Relaxed structures from a DFT study of interstitial Mo at the 90° Shockley partial in Si (Fd-3m)

They can include metastable forms and reference structures, such as a clean host or a free molecule. Learned potentials proposed many of the starting structures, and made any amorphous part.

The defect in the dipole's cell (MoSi576), relaxed in r2SCAN:
577
Lattice="18.8433 -18.9121 -0.0004 21.0148 18.9121 -0.0003 0 0 15.3992" pbc="T T T"
Si 16.458 -12.987 0.047
Si 23.084 -12.99 0.044
Si 18.673 -12.2 0.039
Si 25.256 -12.157 0.036
Si 11.931 -9.847 0.032
Si 14.17 -9.046 -0.001
Si 9.705 -5.788 0.047
Si 30.721 5.798 0.043
Si 32.951 6.666 0.049
Si 26.256 9.054 0.002
Si 28.495 9.856 0.033
Si 15.169 12.17 0.034
Si 21.753 12.213 0.04
Si 17.342 13.003 0.042
Si 23.968 12.999 0.048
Si 21.009 -16.151 0.102
Si 16.56 -15.346 0.089
Si 7.474 -6.656 0.052
Si 9.694 -3.371 0.068
Si 31.781 -2.886 0.118
Si 5.067 -2.748 0.109
Si 35.364 2.761 0.101
Si 8.647 2.897 0.128
Si 30.732 3.383 0.061
Si 4.342 3.569 0.101
Si 17.243 15.355 0.098
Si 23.87 15.359 0.093
Si 19.419 16.163 0.101
Si 37.95 -0.391 0.188
Si 2.483 0.404 0.193
Si 35.694 0.406 0.247
Si 4.74 -0.392 0.26
Si 31.357 -0.602 0.49
Si 9.089 0.619 0.533
Si 29.097 -0.607 1.403
Si 11.359 0.629 1.422
Si 15.74 -0.396 1.686
Si 18.001 0.396 1.748
Si 24.707 0.413 1.727
Si 26.367 -5.912 1.848
Si 26.429 -3.568 1.819
Si 13.147 -3.473 1.822
Si 19.905 -3.539 1.827
Si 28.645 -2.882 1.806
Si 15.447 -2.741 1.816
Si 22.143 -2.733 1.82
Si 22.437 -0.384 1.762
Si 18.279 2.745 1.808
Si 24.982 2.754 1.822
Si 11.776 2.911 1.782
Si 27.284 3.467 1.829
Si 13.991 3.595 1.8
Si 20.512 3.552 1.818
Si 14.053 5.933 1.84
Si 15.296 -9.836 1.929
Si 21.948 -9.843 1.917
Si 28.519 -9.795 1.864
Si 17.527 -9.053 1.917
Si 24.143 -9.035 1.906
Si 30.738 -6.789 1.859
Si 17.561 -6.689 1.874
Si 24.165 -6.691 1.866
Si 13.084 -5.854 1.878
Si 19.794 -5.898 1.866
Si 20.626 5.911 1.862
Si 27.344 5.851 1.88
Si 16.258 6.704 1.862
Si 22.858 6.702 1.874
Si 9.685 6.8 1.858
Si 16.28 9.049 1.904
Si 22.896 9.065 1.917
Si 11.904 9.807 1.863
Si 25.127 9.85 1.928
Si 18.476 9.855 1.915
Si 17.699 -16.14 2.022
Si 19.895 -15.348 2.018
Si 13.095 -13.013 1.98
Si 19.788 -12.992 1.97
Si 15.321 -12.206 1.966
Si 21.985 -12.197 1.962
Si 10.814 -9.025 1.959
Si 10.826 -6.621 1.96
Si 32.916 -5.978 1.963
Si 6.318 -5.887 1.982
Si 32.857 -3.646 2.033
Si 6.244 -3.514 2.021
Si 34.988 -2.757 2.032
Si 8.465 -2.649 2.029
Si 31.969 2.665 2.019
Si 5.439 2.769 2.037
Si 34.188 3.528 2.013
Si 7.567 3.661 2.04
Si 7.507 5.993 1.967
Si 29.6 6.625 1.96
Si 29.61 9.031 1.959
Si 18.44 12.209 1.961
Si 25.105 12.22 1.967
Si 20.638 13.004 1.97
Si 20.534 15.36 2.018
Si 22.732 16.153 2.025
Si 1.414 -0.399 2.11
Si 39.022 0.412 2.106
Si 34.631 -0.409 2.194
Si 5.805 0.422 2.21
Si 8.085 -0.311 2.392
Si 32.356 0.331 2.352
Si 12.374 -0.304 3.417
Si 28.094 0.252 3.418
Si 25.803 -0.424 3.615
Si 14.668 0.406 3.588
Si 29.653 -3.752 3.74
Si 16.549 -3.539 3.747
Si 18.81 -2.751 3.744
Si 12.024 -2.646 3.739
Si 19.076 -0.4 3.678
Si 21.329 0.413 3.67
Si 14.998 2.749 3.716
Si 28.454 2.686 3.741
Si 21.6 2.764 3.735
Si 17.22 3.54 3.74
Si 23.856 3.546 3.733
Si 10.773 3.759 3.733
Si 18.638 -9.842 3.847
Si 25.226 -9.823 3.836
Si 14.17 -9.045 3.849
Si 20.853 -9.049 3.837
Si 27.422 -9.045 3.791
Si 14.198 -6.665 3.807
Si 20.883 -6.692 3.796
Si 27.425 -6.725 3.773
Si 29.647 -6.055 3.772
Si 16.452 -5.901 3.793
Si 23.098 -5.891 3.787
Si 23.2 -3.536 3.75
Si 25.42 -2.744 3.753
Si 17.323 5.897 3.782
Si 23.962 5.909 3.792
Si 10.779 6.064 3.771
Si 12.998 6.74 3.769
Si 19.537 6.701 3.793
Si 26.213 6.679 3.793
Si 13.001 9.06 3.79
Si 19.57 9.059 3.835
Si 26.253 9.06 3.847
Si 15.198 9.837 3.833
Si 21.785 9.852 3.847
Si 16.561 -15.347 3.939
Si 16.458 -12.988 3.897
Si 23.083 -12.991 3.894
Si 18.673 -12.201 3.889
Si 25.256 -12.157 3.885
Si 11.932 -9.845 3.882
Si 7.474 -6.656 3.902
Si 9.705 -5.787 3.897
Si 9.695 -3.371 3.918
Si 30.759 3.386 3.924
Si 30.727 5.797 3.895
Si 32.954 6.67 3.9
Si 28.494 9.857 3.882
Si 15.168 12.171 3.883
Si 21.753 12.212 3.89
Si 17.341 13.003 3.892
Si 23.968 13 3.899
Si 17.243 15.355 3.947
Si 23.87 15.359 3.943
Si 19.42 16.163 3.95
Si 21.008 -16.151 3.952
Si 31.773 -2.874 3.964
Si 5.066 -2.748 3.959
Si 37.952 -0.391 4.036
Si 2.481 0.403 4.044
Si 35.366 2.76 3.95
Si 8.647 2.897 3.977
Si 4.341 3.569 3.951
Si 4.739 -0.392 4.111
Si 35.698 0.405 4.095
Si 31.326 -0.585 4.326
Si 9.09 0.619 4.382
Si 29.112 -0.648 5.336
Si 11.36 0.629 5.272
Si 15.744 -0.396 5.538
Mo 27.07 1.137 5.519
Si 28.649 -2.916 5.638
Si 22.382 -0.407 5.587
Si 18.006 0.396 5.6
Si 24.605 0.435 5.579
Si 11.776 2.911 5.631
Si 13.991 3.596 5.649
Si 28.52 -9.795 5.713
Si 30.738 -6.789 5.71
Si 17.555 -6.695 5.724
Si 24.163 -6.696 5.717
Si 13.084 -5.854 5.728
Si 19.786 -5.906 5.715
Si 26.37 -5.931 5.699
Si 26.438 -3.596 5.665
Si 13.148 -3.473 5.672
Si 19.886 -3.55 5.675
Si 22.12 -2.753 5.665
Si 15.449 -2.741 5.666
Si 18.288 2.745 5.661
Si 24.915 2.764 5.666
Si 20.525 3.551 5.673
Si 27.323 3.566 5.666
Si 14.053 5.934 5.69
Si 20.629 5.91 5.714
Si 27.316 5.913 5.735
Si 16.258 6.705 5.712
Si 22.862 6.701 5.725
Si 9.686 6.8 5.708
Si 11.904 9.808 5.713
Si 13.095 -13.015 5.83
Si 19.787 -12.993 5.821
Si 15.32 -12.209 5.817
Si 21.984 -12.199 5.813
Si 15.294 -9.839 5.778
Si 21.946 -9.845 5.767
Si 17.525 -9.057 5.766
Si 10.814 -9.025 5.808
Si 24.142 -9.039 5.757
Si 10.826 -6.62 5.81
Si 32.914 -5.975 5.81
Si 6.318 -5.886 5.832
Si 7.508 5.993 5.817
Si 29.601 6.627 5.808
Si 16.28 9.049 5.754
Si 29.609 9.034 5.809
Si 22.897 9.064 5.767
Si 25.128 9.848 5.779
Si 18.476 9.855 5.765
Si 18.44 12.209 5.811
Si 25.105 12.219 5.817
Si 20.638 13.004 5.82
Si 17.697 -16.142 5.873
Si 19.893 -15.349 5.869
Si 32.856 -3.642 5.876
Si 6.245 -3.514 5.871
Si 34.988 -2.757 5.88
Si 8.465 -2.648 5.879
Si 31.982 2.655 5.871
Si 5.439 2.769 5.887
Si 34.195 3.525 5.865
Si 7.567 3.661 5.89
Si 20.533 15.36 5.868
Si 22.731 16.153 5.876
Si 1.41 -0.399 5.962
Si 34.628 -0.41 6.038
Si 39.017 0.41 5.958
Si 5.806 0.422 6.06
Si 8.086 -0.311 6.241
Si 32.344 0.315 6.195
Si 12.374 -0.303 7.267
Si 28.094 0.227 7.416
Si 14.668 0.406 7.438
Si 19.085 -0.399 7.53
Si 25.71 -0.38 7.483
Si 21.343 0.413 7.534
Si 27.421 -9.051 7.643
Si 20.882 -6.69 7.645
Si 27.425 -6.732 7.628
Si 29.646 -6.062 7.628
Si 16.452 -5.902 7.644
Si 23.096 -5.886 7.635
Si 29.651 -3.761 7.587
Si 16.55 -3.539 7.598
Si 23.198 -3.53 7.593
Si 18.811 -2.751 7.597
Si 25.415 -2.725 7.557
Si 12.025 -2.645 7.589
Si 14.998 2.75 7.565
Si 28.436 2.655 7.573
Si 21.613 2.766 7.596
Si 17.221 3.54 7.589
Si 23.872 3.557 7.615
Si 10.773 3.759 7.583
Si 17.323 5.897 7.632
Si 10.779 6.064 7.621
Si 12.999 6.739 7.62
Si 19.537 6.701 7.644
Si 13.002 9.059 7.64
Si 16.457 -12.988 7.747
Si 23.083 -12.992 7.744
Si 18.672 -12.201 7.74
Si 25.255 -12.159 7.736
Si 11.931 -9.848 7.732
Si 18.638 -9.842 7.697
Si 25.225 -9.825 7.686
Si 14.169 -9.047 7.699
Si 20.853 -9.049 7.686
Si 14.197 -6.666 7.658
Si 9.706 -5.786 7.747
Si 30.749 3.377 7.747
Si 30.721 5.793 7.744
Si 23.964 5.918 7.651
Si 26.212 6.694 7.677
Si 32.951 6.666 7.749
Si 19.57 9.059 7.685
Si 26.252 9.071 7.706
Si 15.197 9.838 7.683
Si 21.784 9.853 7.697
Si 28.495 9.86 7.734
Si 15.166 12.173 7.731
Si 21.753 12.213 7.739
Si 17.341 13.003 7.741
Si 23.968 13 7.748
Si 21.008 -16.152 7.802
Si 16.56 -15.348 7.792
Si 7.475 -6.653 7.752
Si 9.696 -3.37 7.768
Si 31.774 -2.888 7.815
Si 5.067 -2.748 7.809
Si 35.365 2.759 7.805
Si 8.648 2.897 7.827
Si 4.341 3.568 7.801
Si 17.241 15.355 7.796
Si 23.87 15.359 7.793
Si 19.418 16.162 7.801
Si 37.944 -0.393 7.889
Si 2.482 0.403 7.893
Si 35.686 0.402 7.948
Si 4.739 -0.392 7.96
Si 31.34 -0.605 8.185
Si 9.091 0.619 8.232
Si 11.361 0.629 9.122
Si 29.107 -0.654 9.232
Si 15.745 -0.396 9.386
Si 18.008 0.396 9.45
Si 24.651 0.426 9.412
Si 26.365 -5.916 9.542
Si 26.419 -3.573 9.499
Si 13.148 -3.473 9.522
Si 19.9 -3.54 9.525
Si 28.648 -2.938 9.498
Si 15.448 -2.741 9.517
Si 22.136 -2.733 9.515
Si 22.402 -0.382 9.461
Si 18.284 2.745 9.512
Si 24.973 2.761 9.527
Si 11.776 2.911 9.482
Si 27.273 3.474 9.495
Si 13.992 3.596 9.499
Si 20.52 3.551 9.523
Si 14.053 5.935 9.54
Si 15.294 -9.838 9.628
Si 21.947 -9.843 9.616
Si 28.52 -9.798 9.565
Si 17.526 -9.054 9.616
Si 24.142 -9.036 9.606
Si 30.74 -6.793 9.563
Si 17.559 -6.691 9.574
Si 24.162 -6.692 9.565
Si 13.084 -5.854 9.578
Si 19.791 -5.899 9.565
Si 20.627 5.911 9.565
Si 27.338 5.858 9.576
Si 16.258 6.705 9.562
Si 22.858 6.707 9.579
Si 9.685 6.798 9.559
Si 16.28 9.049 9.603
Si 22.895 9.069 9.619
Si 11.905 9.804 9.565
Si 18.476 9.855 9.615
Si 25.126 9.855 9.634
Si 17.698 -16.141 9.724
Si 19.894 -15.348 9.719
Si 13.092 -13.016 9.679
Si 19.787 -12.993 9.67
Si 15.319 -12.209 9.666
Si 21.984 -12.197 9.662
Si 10.814 -9.025 9.658
Si 10.826 -6.62 9.66
Si 32.916 -5.979 9.663
Si 6.318 -5.885 9.683
Si 32.855 -3.646 9.731
Si 6.245 -3.513 9.721
Si 34.987 -2.759 9.731
Si 8.466 -2.648 9.729
Si 31.963 2.655 9.716
Si 5.439 2.769 9.737
Si 34.183 3.524 9.715
Si 7.567 3.661 9.739
Si 7.507 5.992 9.667
Si 29.596 6.626 9.655
Si 29.609 9.032 9.658
Si 18.44 12.209 9.66
Si 25.104 12.224 9.67
Si 20.638 13.004 9.67
Si 20.534 15.359 9.718
Si 22.731 16.152 9.725
Si 1.412 -0.399 9.81
Si 39.019 0.411 9.806
Si 34.621 -0.412 9.897
Si 5.806 0.422 9.909
Si 8.086 -0.311 10.091
Si 32.337 0.315 10.062
Si 12.376 -0.304 11.117
Si 28.023 0.322 11.157
Si 25.734 -0.39 11.303
Si 14.671 0.405 11.288
Si 16.552 -3.538 11.448
Si 23.2 -3.529 11.445
Si 18.813 -2.749 11.447
Si 25.42 -2.735 11.424
Si 12.025 -2.645 11.439
Si 19.078 -0.398 11.385
Si 21.329 0.413 11.39
Si 14.998 2.749 11.416
Si 28.397 2.663 11.425
Si 21.607 2.763 11.445
Si 17.22 3.54 11.441
Si 10.773 3.759 11.432
Si 18.639 -9.841 11.546
Si 25.225 -9.824 11.536
Si 14.169 -9.047 11.549
Si 20.853 -9.047 11.536
Si 27.42 -9.046 11.49
Si 14.198 -6.666 11.507
Si 20.884 -6.689 11.495
Si 27.421 -6.724 11.472
Si 29.645 -6.065 11.479
Si 16.452 -5.901 11.494
Si 23.098 -5.885 11.485
Si 29.653 -3.763 11.452
Si 23.869 3.555 11.453
Si 17.323 5.897 11.482
Si 23.968 5.916 11.497
Si 10.779 6.064 11.472
Si 12.998 6.74 11.47
Si 19.537 6.7 11.495
Si 26.225 6.676 11.506
Si 13.001 9.06 11.493
Si 19.57 9.059 11.536
Si 26.255 9.057 11.549
Si 15.198 9.836 11.533
Si 21.784 9.854 11.549
Si 16.558 -15.347 11.64
Si 16.457 -12.987 11.597
Si 23.083 -12.991 11.594
Si 18.672 -12.201 11.589
Si 25.255 -12.157 11.585
Si 11.93 -9.848 11.582
Si 7.475 -6.655 11.602
Si 9.705 -5.787 11.597
Si 9.696 -3.371 11.617
Si 30.731 3.379 11.605
Si 30.719 5.796 11.592
Si 32.95 6.665 11.599
Si 28.494 9.858 11.582
Si 15.168 12.17 11.582
Si 21.752 12.213 11.59
Si 17.341 13.002 11.592
Si 23.967 13.001 11.601
Si 17.242 15.355 11.647
Si 23.87 15.36 11.644
Si 19.419 16.162 11.65
Si 21.009 -16.151 11.652
Si 31.776 -2.888 11.671
Si 5.067 -2.748 11.659
Si 37.95 -0.392 11.736
Si 2.482 0.404 11.742
Si 35.362 2.76 11.653
Si 8.647 2.897 11.677
Si 4.341 3.569 11.651
Si 4.739 -0.392 11.81
Si 35.694 0.404 11.795
Si 31.333 -0.608 12.062
Si 9.09 0.619 12.081
Si 29.068 -0.618 12.987
Si 11.36 0.629 12.971
Si 15.745 -0.395 13.24
Si 28.647 -2.899 13.344
Si 22.412 -0.383 13.306
Si 18.008 0.396 13.306
Si 24.673 0.41 13.258
Si 11.774 2.91 13.331
Si 13.989 3.595 13.348
Si 28.518 -9.793 13.414
Si 30.737 -6.788 13.417
Si 17.56 -6.69 13.424
Si 24.164 -6.691 13.415
Si 13.085 -5.853 13.428
Si 19.793 -5.899 13.416
Si 26.369 -5.919 13.395
Si 26.431 -3.579 13.358
Si 13.149 -3.473 13.372
Si 19.901 -3.539 13.376
Si 15.45 -2.741 13.367
Si 22.137 -2.733 13.367
Si 18.286 2.746 13.363
Si 24.974 2.755 13.368
Si 27.274 3.487 13.364
Si 20.523 3.551 13.376
Si 14.052 5.933 13.389
Si 20.63 5.91 13.415
Si 27.338 5.866 13.427
Si 16.257 6.705 13.411
Si 22.863 6.702 13.428
Si 9.685 6.802 13.408
Si 11.903 9.808 13.417
Si 13.093 -13.014 13.529
Si 19.788 -12.992 13.52
Si 15.32 -12.207 13.516
Si 21.985 -12.197 13.512
Si 15.295 -9.837 13.478
Si 21.947 -9.842 13.466
Si 17.527 -9.053 13.466
Si 10.814 -9.024 13.508
Si 24.143 -9.035 13.456
Si 10.827 -6.62 13.509
Si 32.917 -5.982 13.513
Si 6.318 -5.887 13.532
Si 7.508 5.993 13.516
Si 29.597 6.629 13.506
Si 16.28 9.049 13.453
Si 29.61 9.034 13.507
Si 22.897 9.065 13.468
Si 25.13 9.846 13.48
Si 18.476 9.856 13.465
Si 18.44 12.21 13.511
Si 25.106 12.217 13.518
Si 20.638 13.005 13.521
Si 17.698 -16.14 13.572
Si 19.895 -15.348 13.568
Si 32.86 -3.651 13.582
Si 6.245 -3.514 13.571
Si 34.988 -2.758 13.581
Si 8.465 -2.649 13.578
Si 31.962 2.661 13.568
Si 5.439 2.769 13.587
Si 34.183 3.526 13.564
Si 7.568 3.661 13.589
Si 20.533 15.361 13.568
Si 22.731 16.154 13.575
Si 1.412 -0.398 13.661
Si 34.632 -0.409 13.742
Si 39.019 0.412 13.656
Si 5.806 0.422 13.759
Si 8.086 -0.311 13.941
Si 32.357 0.325 13.909
Si 12.371 -0.304 14.966
Si 28.048 0.324 14.971
Si 14.665 0.406 15.137
Si 19.09 -0.399 15.237
Si 25.755 -0.388 15.159
Si 21.35 0.408 15.242
Si 27.421 -9.043 15.342
Si 20.885 -6.688 15.345
Si 27.422 -6.722 15.326
Si 29.641 -6.044 15.328
Si 16.453 -5.901 15.344
Si 23.1 -5.884 15.336
Si 29.647 -3.737 15.301
Si 16.553 -3.538 15.298
Si 23.205 -3.527 15.296
Si 18.816 -2.749 15.297
Si 25.426 -2.731 15.278
Si 12.023 -2.646 15.288
Si 14.994 2.749 15.264
Si 28.402 2.663 15.282
Si 21.612 2.76 15.297
Si 17.215 3.541 15.287
Si 23.875 3.547 15.302
Si 10.773 3.759 15.282
Si 17.321 5.897 15.331
Si 23.972 5.91 15.348
Si 10.778 6.064 15.321
Si 12.998 6.738 15.319
Si 19.535 6.702 15.342
Si 13.002 9.057 15.341
Si 18.64 -9.84 15.396
Si 25.226 -9.823 15.385
Si 20.854 -9.047 15.386
Si 14.198 -6.666 15.357
Si 26.228 6.672 15.361
Si 19.569 9.06 15.384
Si 15.198 9.836 15.384
Si 21.784 9.853 15.396
